Calculated properties

According to HSE06 on r2SCAN geometries, a Ga atom (bonded to 5 O; 3.41 Å from the defect) at interstitial H (charge -1; as a hydroxyl; nearest metals Ga at 2.5 Å, Ga at 2.6 Å, Ga at 2.9 Å, Ga at 3.2 Å and Ga at 3.2 Å) in amorphous Ga2O3 (a-Ga2O3) (remark: such values missed their lab check; a learned potential made the glass; it may ionize in a larger cell; metals trap two of the electrons; the sign means little, as η is near 1) has a nuclear quadrupole coupling constant C_Q of ⁷¹Ga of -12.0 MHz.
According to HSE06 on r2SCAN+rVV10 geometries, GaN in the flat-layer P6_3/mmc-type hexagonal structure (planarity imposed), 4.17% of cation sites occupied by Cr (fully relaxed, single Ga46Cr2N48 SQS) (remark: this method missed its lab check) has a calculated E_g (counting any defect levels) of 2.48 eV.
According to r2SCAN ΔSCF on r2SCAN+rVV10 geometries, an O atom (in C10H24N3O3W; bonded to 2 O) of the adsorbed product of the step O-W(NtBu)2(NMe2)* + O3 → O-W(NtBu)2(NMeCH2-OOOH)* (earlier: W(NtBu)2(NMe2)2 binds at O-H and loses NMe2 as HNMe2) on SiO2(101) (α-cristobalite, single SiOH: 4.9 nm⁻²) (0.61 nm⁻² coverage) (remark: its lab check passed, but had no case like this; the product may have lower forms; less sure, as electrons probably drifted into a level that the hole pulls down) has a BE(O 1s) relative to E_vac of the surface prior to adsorption (single-line experimental calibration) of 540.80 eV, an oxygen 1s core-electron binding energy shift (ΔCEBE) from the same level in the substrate of 2.82 eV and a final-state component of the O 1s CLS (referenced to the substrate line) of -0.56 eV.
According to RPBE//rev-vdW-DF2, SiHCl2 adsorbed on Si-terminated PtSi(011) (axes b < a < c) precovered with 15.8 Si per nm² (1.58 nm² cell) (remark: the same calculation in rev-vdW-DF2 missed its lab check on clean surfaces; the surface itself rearranges; the layer rearranges into a higher form than its reference, and a lower one may exist; the search may have missed a lower arrangement of the layer) has a formation energy E_f with respect to gaseous HCl, SiH4 and H2 of -1.78 eV and a ΔΔE_ads vs. clean surface (positive = weaker binding) of 0.13 eV.
At the DD-PBE0 on HSE06 geometries level, O on N's site next to Ti on Al's site in wurtzite AlN in P63mc (charge +1, spin 1/2, about Cs symmetry, nucleus: Ti with 3 N at 1.94 to 2.07 Å and 1 O at 2.10 Å, part of the defect and with the most spin) (remark: not checked against measurements) shows an e²qQ/h of ⁴⁷Ti of -30.7 MHz.
According to HSE06, P on Si's site next to a vacancy of O in HfSiO4 in I41/amd (charge 0, spin 1/2, about Cs symmetry, nucleus: Hf with 7 O at 2.11 to 2.28 Å, 3.58 Å from the atom with the most spin) (remark: this charge is never the stable one) has a N↑ − N↓ in the atom's Voronoi cell of 0.198 electrons, an atomic s spin population ρ_s (PAW sphere) of 0.003 electrons, an atomic p spin population ρ_p (PAW sphere) of 0.005 electrons and a d contribution to the site's PAW-sphere spin magnetisation of 0.127 electrons.
At the r2SCAN on r2SCAN+rVV10 geometries level, a C atom (in C5H7O2; bonded to H and 2 C) of reacted acetylacetone (enol) (split into C5H7O2 (on Zn) and H (on O)) on wurtzite (B4) ZnO with a bare (10-10) surface (0.75 nm⁻² coverage) (remark: other products may be lower) shows a ground-state Bader charge of C of -0.09 e, a Bader atomic charge q(C) in the core-hole final state, hole charge counted of -1.23 e and a ΔN_Bader of the adsorbate (core-hole state minus ground state, overestimates charge transfer) of 0.18.
According to r2SCAN+rVV10//rev-vdW-DF2, the CH3CH2I* → C2H5* + I* step on ruthenium(0001) carrying 1.9 preadsorbed 1,3-cyclohexadiene (chd) molecules per nm² (1.59 nm² cell, chd: 1,3-cyclohexadiene) (remark: the same calculation in rev-vdW-DF2 missed its lab check on clean surfaces' barriers; the clean surface's cell may differ in width; further bonds break past the saddle) has a ΔE_TS relative to the clean surface (gas-phase reference for both) of 0.41 eV.
At the r2SCAN+rVV10 level, the reaction B-O + H2 → B-H + H-O of one molecule with one B-O bond in borosilicate glass with four B to 15 Si (modelled as Si30B8O72) (at one 1.36 Å bond picked as typical, with the attacked B bonded to 3 O, and the leaving O to 1 B and 1 Si at an angle of 149° to the bond, in the product) (remark: the glass is a bond-switching model) shows a Bader charge on the attacked B atom of 2.25 e, a Bader effective charge of the departing O atom of -1.46 e, an AIM charge on the attacking hydrogen atom from the reactant molecule of -0.65 e and a q_Bader(transferred H) of 0.66 e.
At the LAK on r2SCAN geometries level, InGaZnO4 (R3m) with W on 4% of the Ga sites (4.9×10²⁰ cm⁻³) (crystal with Ga and Zn in separate layers, periodic array of neutral dopants, at the undoped r2SCAN lattice, site symmetry 3m, no spin-orbit coupling) (remark: not checked against measurements; another form is close in energy, and other methods may prefer it) shows an average energy of the next-to-lowest majority-spin W d band within the conduction band, from the valence band edge of 3.73 eV, a second-lowest majority-spin W d conduction-band level bottom above the VBM of 3.63 eV, a second-lowest majority-spin W d CB-level top, E − E_VBM of 3.86 eV, an electron occupancy of the next-to-lowest majority-spin W d level lying in the conduction band of 0.0 % and a W weight of the second-lowest majority-spin W d level in the CB of 57 %.
According to r2SCAN+rVV10, the reaction GaCl3(g) → GaCl2* + Cl* (dissociative adsorption) at two atoms of one trimer (bare As and bare As) on clean GaAs(111)B-2×2 (1.66 nm² cell) (remark: not checked against measurements) has an E_ads before reaction (negative = bound) of -0.89 eV and an E(product) − E(separated reactants) of -0.35 eV.
According to PBEsol (partly with r2SCAN force constants) + T-matrix, Sb on Ga's site in ZnInGaO4 in R3m (ordered model, charge +2) (remark: not checked against measurements; the defect's scattering is probably a little low; a charged defect's resonance can depend on the cell's size; the real, disordered material conducts heat much less well) has a first (lowest) phonon-scattering resonance frequency, from phase shifts, whether sharp or broad of 3.9 THz.
According to HSE06 on r2SCAN geometries, an O atom (bonded to 1 In, 1 Ga and 2 Zn at 1.86 to 2.26 Å) in amorphous In-Ga-Zn oxide (In:Ga:Zn = 1:3:2) (defect-free, quenched sample 8) (remark: such values missed their lab check; a learned potential made the glass) has a ¹⁷O quadrupolar coupling constant C_Q of -2.65 MHz.
According to RPBE//rev-vdW-DF2, the reaction Ni(PF3)* → Ni* + PF3* on Ni-terminated δ-Ni2Si(100) (axes b < a < c) precovered with 1.9 PF3 per nm² (1.05 nm² cell) has an energy barrier for the surface reaction from the adsorbed initial state of 1.02 eV and a transition-state energy relative to the separately adsorbed products of 0.91 eV.
At the TASK on r2SCAN geometries level, Zn2SnO4 (P4122) with Mo on 3.12% of the Zn sites (7.7×10²⁰ cm⁻³) (periodic array of neutral dopants, site beside 6 O, at the undoped r2SCAN lattice, no spin-orbit coupling) (remark: not checked against measurements) shows an ε_F − ε_c for the undoped host with a jellium background at matched electron concentration of 0.893 eV.
According to r2SCAN, the point defect Cr_Al in YAG (Y3Al5O12) (at the 16a Wyckoff position with 6 O nearest neighbours, average distance 1.92 Å) has a local magnetic moment on the Cr atom in charge state +1, within its PAW sphere of 1.87 Bohr magnetons, a local magnetic moment on the Cr atom in charge state 0, within its PAW sphere of 2.64 Bohr magnetons and a local magnetic moment on the Cr atom in charge state -1, within its PAW sphere of 3.31 Bohr magnetons.
According to HSE06 ΔSCF on r2SCAN+rVV10 geometries, a Cl atom (no bond to the surface; accepting 5 H bonds from N) of reacted HCl (split into Cl (with no bond to the surface) and H (on N)) on GaN(10-10) surface with every topmost Ga capped by one NH2 and every topmost N by one H (1.01 nm⁻² coverage) (remark: its lab check passed, but had no case like this; other products may be lower) has a BE(Cl 2p3/2) relative to E_vac of the surface prior to adsorption (single-line experimental calibration) of 201.34 eV.
According to RPBE on r2SCAN geometries, interstitial Mn in Ta4N5 in I4/m (remark: not checked against measurements) has a Mn defect formation energy (reference: elemental bulk Mn) of 1.83 eV.
According to HSE06-D3(BJ) on r2SCAN+rVV10 geometries, one HF molecule on free-standing graphene with a six-atom pore (one ring) (at the vdW adsorption minimum) (remark: the molecule can also react with the sheet) has a μ_anti,max (PAW sphere) of 0.58 Bohr magnetons and a largest site-projected magnetic moment, absolute value within its PAW sphere of 0.58 Bohr magnetons.
According to r2SCAN+rVV10, the short-circuited W(110)/Pca2_1-Hf0.5Zr0.5O2(001)/W(110) heterostructure (8 cation planes thick, ordered alloy, bcc W strained to fit the film, abrupt single-domain model, polarization counted from cubic fluorite, polarized from bottom to top, with one added H atom in the bottom electrode, one per 79 Å², neutral cell, planes counted from the interface that the polarization points away from) (remark: not checked against measurements) has a local cation–anion polar displacement normal to the interface at cation plane 2 of 0.29 Å, a local cation–anion polar displacement normal to the interface at cation plane 3 of 0.31 Å, a local cation–anion polar displacement normal to the interface at cation plane 4 of 0.31 Å, a local cation–anion polar displacement normal to the interface at cation plane 5 of 0.31 Å, a local cation–anion polar displacement normal to the interface at cation plane 6 of 0.32 Å and a local cation–anion polar displacement normal to the interface at cation plane 7 of 0.32 Å.
At the PBEsol ΔSCF on r2SCAN+rVV10 geometries level, an F atom (bonded to W) of intact adsorbed WF6 on adsorbate-free cubic-phase TaN(100) with structural distortion (0.65 nm⁻² coverage) (remark: its lab check passed, but had no case like this; the thin slab distorts; the surface is metastable, as it has a lower form; a lower magnetic state wasn't used; the slab is probably too thin, so it may be 0.4 eV off; a bond of the surface opens) shows a F 1s core-level binding energy relative to E_F (calibrated against one experimental peak) of 683.57 eV.
According to HISS, the point defect Si_i in diamond cubic Si in #227 (total magnetization (μB): 0 for q = 0, 1 for q = -1) (remark: such values missed their lab check) has a photoluminescence linewidth at 0 K for recombination of a valence-band hole with the defect in charge state -1 of 0.09 eV.
According to r2SCAN, a freestanding 1.17 nm (001) film of TaAs in #109 (8-atomic-layer film with inequivalent surfaces, ordered H overlayer (8.4 atoms nm⁻²) on the Ta-terminated top side, at 300 K, current parallel to the less conductive in-plane <100> axis, atomic-sphere projection) has a G_ads/G_total (ballistic, adsorbed H) of 0.2 %, a layer-resolved ballistic conductance fraction (layer 1 from the top, Ta plane) of 31.7 %, a layer-resolved ballistic conductance fraction (layer 2 from the top, As plane) of 3.5 %, a layer-resolved ballistic conductance fraction (layer 3 from the top, Ta plane) of 18.0 %, a layer-resolved ballistic conductance fraction (layer 4 from the top, As plane) of 2.9 % and a layer-resolved ballistic conductance fraction (layer 5 from the top, Ta plane) of 17.8 %.
At the r2SCAN+rVV10//rev-vdW-DF2 level, the reaction Ir(cod)(Cp)* + O* → Ir(cyclo[CH2CH2CHCHCH2CHCHCH])(Cp)* + OH* on Ir(100) (cod: 1,5-cyclooctadiene) (remark: this method puts whole depositions too far uphill; an adsorbate's ring lies on the surface, and has nearly left its metal) shows a reaction energy with each species adsorbed separately of -3.83 eV.